Calculated properties

Si, Al_Si–Ga_Si pair, charge -1, spin 1/2, about C3v symmetry, nucleus: Si with 4 Si at 2.35 to 2.36 Å, 3.71 Å from the atom with the most spin, mean of 3 alike by PBEsol on HSE06 geometries → net spin within the atom's Voronoi cell 0.031 electrons
4H-SiC, v_C, 4H polytype, charge +1, spin 1/2, on the quasi-cubic site of C, about Cs symmetry, nucleus: Si with 3 C at 1.85 to 1.90 Å, with the most spin by HSE → net spin within the atom's Voronoi cell 0.189 electrons, s-orbital spin population in the atom's PAW sphere 0.017 electrons, spin-up minus spin-down p occupation in the atom's PAW sphere 0.060 electrons, d-orbital spin population in the atom's PAW sphere 0.007 electrons